Gd in place of Hf at the 180° domain wall on (010) in polar orthorhombic (Pca21) Hf0.5Zr0.5O2, with the tetragonal pattern reversed and the polar layers in register, which is locally Pbca, cations ordered in planes that alternate along c, charge -1, defect at (0, 0, 0) of the non-polar parent's cell, one defect per 53 Å² of wall
functional: r2SCAN+rVV10
shortest bond of Gd (at its best place at the wall): 2.19 Å
Bader charge of Gd (at its best place at the wall): 2.20 e
shortest bond of Gd (in its preferred domain): 2.18 Å
Bader charge of Gd (in its preferred domain): 2.20 e

Gd(Zr) substitutional point defect at the 180° domain wall with (100) wall plane in FE orthorhombic Pca2_1 ZrO₂, with the tetragonal pattern reversed and the polar layers in register, charge -1, defect at (0, 0, 0) of the non-polar parent's cell, one defect per 51 Å² of wall
functional: r2SCAN+rVV10
shortest bond of Gd (at its best place at the wall): 2.18 Å
Bader charge of Gd (at its best place at the wall): 2.20 e
shortest bond of Gd (in its preferred domain): 2.18 Å
Bader charge of Gd (in its preferred domain): 2.20 e